compound	system	theory	remark	result
oxygen-vacancy–nitrogen complex near the interface of an amorphous Al2O3 film on amorphous InGaZnO4	at a depth of 0.7 Å in amorphous InGaZnO4 from interface 2	r2SCAN	one site in one model; a metastable level in HSE06; the glass itself may hold the carrier; the passivant doesn't stay bonded at the defect; includes a wider rearrangement of the stack; an unsure charge correction; its depth differs with its charge; the same calculation in HSE06 missed its lab check	transition level above valence band of amorphous InGaZnO4 (+5/+4) 0.99 eV
W replacing Ga, plus added H, near the interface of an amorphous SiO2 layer on amorphous InGaZnO4	at a depth of 2.7 Å in amorphous InGaZnO4 from interface 1	HISS	one site in one model; one charge is only metastable; the glass itself may hold the carrier; the passivant doesn't stay bonded at the defect; includes a wider rearrangement of the stack; an unsure charge correction; its depth differs with its charge; not checked against measurements	transition level above valence band of amorphous InGaZnO4 (+4/+1) 3.57 eV